First-principles data

Ge(100)-(2×1):H with one H per dimer atom, etch step (*Ge)2(*GeH)GeH + H2O(g) + NH3(g) → (*Ge)2(*GeH)Ge(OH) + H2(g) + NH3(g) (H2O replacing H, with NH3 as the proton's relay), 1.28 nm² supercell; transition-state theory on rev-vdW-DF2//r2SCAN+rVV10 (remark: r2SCAN+rVV10 missed its lab check on barriers); log10 of the rate constant in s⁻¹ for reaction from the adsorbed state at 25 °C -9.3; log10 of the rate constant in s⁻¹ for reaction from the adsorbed state at 250 °C -0.9; log10 of the rate constant in s⁻¹ for reaction from the adsorbed state at 600 °C 3.6
bare Ru(0001), C atom (bonded to 2 H and 2 C) of intact adsorbed (2,4-dimethylpentadienyl)(ethylcyclopentadienyl)ruthenium, coverage 0.99 per nm²; r2SCAN on r2SCAN+rVV10 geometries (remark: partly dissociated, with a bond stretched by over 18%); ground-state QTAIM charge of C 0.06 e
amorphous In-Ga-Zn-O (In:Ga:Zn = 2:3:1), Ga atom (bonded to 4 O; 3.97 Å from the defect) at an O vacancy holding two H (charge 0; as two H on metals; the missing O was bonded to 1 In and 2 Ga; nearest metals Ga at 1.8 Å, In at 2.1 Å, Ga at 2.5 Å, Zn at 3.3 Å and Ga at 3.4 Å); HSE06 on r2SCAN geometries (remark: such values missed their lab check; a learned potential made the glass); ⁷¹Ga C_Q -13.2 MHz
zinc blende GaP in F-43m, #216, sodium substitutional on gallium (Na_Ga), charge -2, defect conc. 1E20 cm-3, w/o free-carrier scattering; PBEsol (partly with r2SCAN force constants) + T-matrix and Boltzmann transport (remark: the same calculation in r2SCAN missed its lab check on dopants that give free carriers); lattice thermal conductivity at room temperature with defect scattering from the mass difference only 69.9 W/m-K
clean RuAl(110), Ta atom (in Cl4Ta; bonded to 4 Cl, and to 2 Ru and 2 Al of the surface) of reacted TaCl5 (split into Cl4Ta (on Al and Ru) and Cl (on Al and Ru)), areal coverage of 1.00 per square nanometer; r2SCAN ΔSCF on r2SCAN+rVV10 geometries (remark: not checked against measurements; other products may be lower; less sure for a transition metal in a compound); ΔBE(Ta 4f7/2) vs. Ta bonded to 5 Cl in gas-phase TaCl5, after adding the work function Φ of the adsorbate-free surface -4.84 eV; initial-state Ta 4f7/2 binding energy shift (vs. Ta bound to 5 Cl in gaseous TaCl5, work function of the adsorbate-free surface added) -1.89 eV; core-hole relaxation component of the tantalum 4f7/2 binding energy shift relative to Ta bonded to 5 Cl in an isolated TaCl5 molecule, vacuum-aligned by adding the work function of the adsorbate-free slab -2.95 eV
a-HfO2 with a surface OH coverage of 6.7 per nm², HfCl4 adsorbed on a full inhibitor layer of trimethoxy(propyl)silane (bound by Si(nPr)(OMe)3 + H* → SiC5H13O2* + CH4O; 2.5 per nm²), A = 1.19 nm², P = 10 Pa; transition-state theory on HSE06-D3(BJ)//r2SCAN+rVV10 (remark: not checked against measurements; it binds more strongly between the inhibitors; one patch of a glass that a learned potential made; rates may be too high at low temperature; with estimated vibrations); lg θeq for molecular adsorption at 250 °C, with no reactions considered -3.7
gaseous CrOF2⁻, anion of: difluorooxochromium; ωB97M-V//ωB97X-D3(BJ); multiplicity of the electronic ground state 4
reaction cyclo[C(CH2CH3)CH2CHCHCHCH]* → PhEt* + H* on Mo(111), PhEt: ethylbenzene; RPBE//rev-vdW-DF2 (remark: not checked against measurements); reaction energy relative to isolated adsorbed species, without coadsorbate interactions -0.31 eV
a-InGaZnO4 model prepared by cooling at 3 K/ps, O atom (bonded to 3 In and 1 Zn; 3.05 Å from the defect) at an O vacancy holding one H (charge -1; as H on metal; the missing O was bonded to 2 In and 1 Zn; nearest metals In at 1.8 Å, In at 1.8 Å, Zn at 2.0 Å, Ga at 3.0 Å and Ga at 3.4 Å); r2SCAN meta-GGA (remark: not checked against measurements; a learned potential made the glass; metals trap two of the electrons, and in HSE06 such forms are almost never as stable as charge +1; without the cell's charged background, about 0.2 eV higher per unit of positive charge; with the core hole its sign may differ); O 1s binding energy shift without final-state effects, relative to the O average in the defect-free film -0.17 eV; initial-state oxygen 1s core-electron binding energy minus that of the same atom without the defect 0.16 eV
H-terminated Si(001)-(2×1) under +3.0% in-plane strain, reaction H* + H* → H2(g) (recombinative desorption; both atoms leave one Si atom) with both atoms from the first of two neighbouring top atoms that aren't dimerised (SiH-H and SiH-H), surface cell area 2.51 nm²; HSE06-D3(BJ)//r2SCAN+rVV10 (remark: r2SCAN+rVV10 missed its lab check on barriers; the saddle may be that of another motion); Ea 1.90 eV; backward barrier from the adsorbed products 0.05 eV
uncovered (111) face of CoSi2 with a terminal silicon–cobalt–silicon trilayer, C atom (bonded to O and Mo, and to Co of the surface) of intact adsorbed Mo(CO)6, areal coverage of 0.91 per square nanometer; r2SCAN ΔSCF on r2SCAN+rVV10 geometries (remark: not checked against measurements; at best metastable, as a reacted form is lower); chemical shift ΔEb of the C 1s photoelectron line after adding the work function of the surface without adsorbates, taking C attached to O and Mo in gas-phase Mo hexacarbonyl as zero -3.01 eV; initial-state part of the C 1s shift (relative to C bonded to O and Mo in gaseous hexacarbonylmolybdenum, after adding the adsorbate-free surface's work function) 0.72 eV; final-state (screening) part of the C 1s shift (relative to C bonded to O and Mo in gaseous hexacarbonylmolybdenum, after adding the adsorbate-free surface's work function) -3.73 eV
surface dissociation step Ti(NH3)Cl2* + * → Ti(NH3)Cl* + Cl* on N/Ti-terminated TiN(100); harmonic transition-state theory on optB88-vdW//rev-vdW-DF2 (remark: the same calculation in rev-vdW-DF2 missed its lab check on barriers); log10(k1/s⁻¹), forward step, T = 200 °C 1.5; log10(k1/s⁻¹), forward step, T = 300 °C 3.6; log10(k1/s⁻¹), forward step, T = 400 °C 5.0
vapor-phase exchange reaction of WCl5 with SiH3N(CH3)2 yielding W(N(CH3)2)Cl4 and SiH3Cl; transition-state theory with Eckart tunneling on PBE0-D3(BJ)//ωB97X-D3(BJ) (remark: not checked against measurements; overstated, as the saddle lies below the reactants; strong spin-orbit coupling is left out); log₁₀ of the rate coefficient in cm³ molecule⁻¹ s⁻¹ at 100 °C in the high-pressure limit -16.6; log₁₀ of the rate coefficient in cm³ molecule⁻¹ s⁻¹ at 200 °C in the high-pressure limit -16.5; log₁₀ of the rate coefficient in cm³ molecule⁻¹ s⁻¹ at 300 °C in the high-pressure limit -16.4; log₁₀ of the rate coefficient in cm³ molecule⁻¹ s⁻¹ at 400 °C in the high-pressure limit -16.3
gaseous Al(vinyl)Cl, name: chloro(vinyl)aluminium; ωB97M-V without VV10//ωB97X-D3(BJ) (remark: not checked against measurements); mean static electronic polarizability volume α′ 11.2 Å^3
amorphous gallium-zinc oxide (5:1 Ga:Zn), O atom (bonded to 2 Ga; 3.18 Å from the defect) at an O vacancy holding two H (charge 0; as two H on metals; the missing O was bonded to 3 Ga; nearest metals Ga at 1.6 Å, Ga at 2.0 Å, Ga at 2.1 Å, Ga at 3.5 Å and Ga at 3.5 Å); r2SCAN meta-GGA (remark: such values missed their lab check; a learned potential made the glass; the sign means little, as η is near 1); ¹⁷O quadrupolar coupling constant C_Q -4.91 MHz; asymmetry parameter of the nuclear quadrupole interaction 0.91
cleavage of iodine from surface-bound SiH3I, with SiH3 and I both staying adsorbed, on TaSi2(10-12) terminated by silicon; RPBE//rev-vdW-DF2 (remark: it probably has a faster way to split; the saddle is mainly another motion than the bond's breaking); Ea,app (from the gas-phase reactant) 0.50 eV
surface dissociation step HCHO* + * → HCO* + H* on Hf/N-terminated HfN(100); r2SCAN+rVV10//rev-vdW-DF2 (remark: the same calculation in rev-vdW-DF2 missed its lab check; the program warned about an electronic state); activation energy (Ea) relative to the adsorbed reactant state 1.13 eV; Ea,app (from the gas-phase reactant) -1.75 eV
Ti at the Rh/TiN coincidence interface (Rh(111) ∥ TiN(111), Ti-terminated), most compressed Rh site, solute density 1/1.00 nm⁻², coincidence cell 16:13, twist 13.9°, ε(TiN) = -0.4%, -0.4%; r2SCAN meta-GGA (remark: not checked against measurements; an idealized interface, with no sites tried inside the TiN); ΔE_seg (bulk Rh substitutional reference, negative = exothermic segregation) 0.29 eV
amorphous indium-zinc oxide (1:2 In:Zn), O atom (neighbours In at 2.16 Å (which has 4 O), In at 2.25 Å (6 O), In at 2.37 Å (6 O), In at 2.44 Å (6 O); 2.66 Å from the defect) at an O vacancy (charge +1; the missing O was bonded to 2 In and 2 Zn; nearest metals In at 1.8 Å, Zn at 2.0 Å, In at 2.6 Å, Zn at 3.0 Å and Zn at 3.0 Å); HSE06 on r2SCAN geometries (remark: a learned potential made the glass; this form is never the stable one in HSE06); s-like net spin within the atom's PAW radius 0.005 electrons; p-orbital spin population in the atom's PAW sphere 0.094 electrons
Nb3Al in Pm-3n, #223, oxygen interstitial defect (O_i); PBEsol + defect scattering theory (remark: not checked against measurements; the lattice has imaginary phonons in one or more functionals; may not be converged with the cell's size; may depend on the cell's size); dρ_0/dc (c → 0) 53.0 μΩ cm per at.%
a-SiO2 with 4.1 F atoms/nm², etch step (*O)SiF3 + FNO(g) → *ONO + SiF4(g) (FNO breaking the last Si-O back bond; once the site has reacted with 1 HF), reaction site: Si, initial bonds to F: 1.56, 1.57 and 1.57 Å, to O: 1.61 Å, bond broken: 1.61 Å, cell area: 1.45 nm²; HSE06-D3(BJ)//r2SCAN+rVV10 with a CCSD(T) cluster correction (remark: not checked against measurements; one patch of a glass that a learned potential made; one site of one small amorphous model; the surface is metastable, as it has a lower form); pre-reaction adsorption energy (negative = favorable) -0.17 eV; net energy change from isolated reactants to isolated products -0.09 eV; reaction energy from separated reactants to adsorbed products -0.32 eV; energy required to desorb the volatile reaction product 0.23 eV
gaseous PbH⁻, triplet, anion of: lead monohydride; ωB97X-D3(BJ); energy of zero-point vibrations 0.090 eV; harmonic wavenumber (ωe) 1444 1/cm
adsorbed aluminum cluster of 5 atoms on clean distorted cubic TaN(100), non-reacted adsorption configuration; r2SCAN+rVV10 (remark: this method missed its lab check; a larger cell may hold a lower, longer shape; the slab's magnetism may be an artefact; a soft, vacancy-free slab, unlike the real crystal); energy of the heaped or upright form less the flat-lying form 0.30 eV
free-standing wurtzite (P6_3mc) GaN(0001) slab with 2 cation layers, (2×2) surface cell, OH⁻ on the positive face and H⁺ on the negative face, 3 of each added per 35 Å²; r2SCAN+rVV10 (remark: not checked against measurements); in-plane surface stress τ in the direction of the 6.37 Å cell vector (positive in tension) 0.16 N/m; transverse surface stress (90° to the 6.37 Å cell axis, tensile > 0) 0.84 N/m; absolute shear surface stress along the 6.37 Å lattice vector 0.81 N/m
aqueous conversion of [WO2(H2PO4)(OH)(H2O)2] (distorted octahedral, singlet, ligand bound by 1 phosphoryl O, protonated at phosphoryl O ×2) to [WO2(H3PO4)(OH)2(H2O)] (octahedral, singlet, ligand bound by 1 phosphoryl O, protonated at phosphoryl O ×3), balanced by liquid water; ligand, in any protonation state: phosphate; PBE0-D3(BJ)/SMD//B3LYP-D4 with no outer waters (remark: not checked against measurements); ΔG° at 25 °C 5.0 kJ mol⁻¹
wurtzite AlN with Ca on 16.7% of the cation sites and V on 8.33% of the cation sites, stress-free, one quasi-random Al36Ca8V4N48 cell, uniform polarization reversal through the layered hexagonal structure; r2SCAN+rVV10 (remark: not checked against measurements); barrier height for polarization switching 228.6 meV per formula unit; total energy change on polarization reversal with the dopant configuration frozen 19.3 meV per formula unit; Ps = ΔP/2 along the c axis 126.5 μC cm⁻²
the gas-phase reaction BiH2(OMe) → BiH + MeOH; transition-state theory on ωB97M-V//PBE0-D3(BJ) (remark: not checked against measurements; the products need a change of spin); lg(k∞/s⁻¹) at T = 200 °C -3.8; lg(k∞/s⁻¹) at T = 300 °C -0.8; lg(k∞/s⁻¹) at T = 400 °C 1.3
clean copper (111) surface, reaction HfI4 → HfI3* + I* at a full inhibitor layer of ethanol (bound by EtOH → C2H5O* + ½ H2; 4.7 per nm²), 1.48 nm² surface unit cell; rev-vdW-DF2//r2SCAN+rVV10 (remark: not checked against measurements; a product has no bond to the surface, and might desorb; includes a rearrangement of the surface; the inhibitors move aside, over an unknown barrier); ΔE, separated reactants → adsorbed products -2.28 eV
hydrolysis in aqueous acid (H3O⁺) of the silicon–nitrogen bond of SiH2(NH2)-NHSiH3 (a cluster representing hydrogen-rich nitride or polysilazane), 1 M etchant, 3 more waters treated explicitly, associative channel; DLPNO-CCSD(T)/CBS//B3LYP-D4 plus ωB97M-V/SMD solvation (remark: this method missed its lab check); relative Gibbs energy of the pre-reactive complex (25 °C, separated reactants as zero) -9.3 kJ mol⁻¹; relative free energy ΔG of the adduct IM1 at 25 °C (separated reactants taken as zero) -18.6 kJ mol⁻¹; ΔG(separated reactants → adduct Int2) at 25 °C -3.1 kJ mol⁻¹; Gibbs energy ΔG of transition state 3 (hydrogen transfer step) with respect to infinitely separated reactants at 25 °C 5.9 kJ mol⁻¹; ΔG(INT3, adduct) vs. separated reactants at 25 °C -49.4 kJ mol⁻¹; ΔG of the product complex vs. separated reactants (25 °C) -59.0 kJ mol⁻¹
free-standing rock-salt (Fm-3m) ZnO(100) slab with 5 cation layers, zero adsorbate coverage; HSE06 on r2SCAN+rVV10 geometries (remark: not checked against measurements; the k-mesh can miss a band edge); χ (bulk CBM, two-surface average) 3.19 eV
NiSi in Pnma, #62, sulfur interstitial defect (S_i), host Ni forced off its site and replaced there by S, exposed to 1 bar S2 gas, compound formation suppressed; RPBE on rescaled r2SCAN geometries (remark: not checked against measurements); log10 of the sulfur solubility (atoms per host atom) at 100 °C -44.8; log10 of the sulfur solubility (atoms per host atom) at 400 °C -27.1; log10 of the sulfur solubility (atoms per host atom) at 800 °C -18.9
near-interface V_O at the 4H-SiC(0001)/Al2O3 interface, Al2O3/4H-SiC interface #2 (C-face, (000-1)), 2.2 Å on the amorphous Al2O3 side, bonded to 3 Al; HSE06 hybrid DFT (remark: one site in one model; includes a wider rearrangement of the stack; not converged with the cell's size; a lower structure may be missing; this method missed its lab check; includes rebonding); 1D configuration coordinate offset ΔQ, charge states +2/0 11.2 amu^½ Å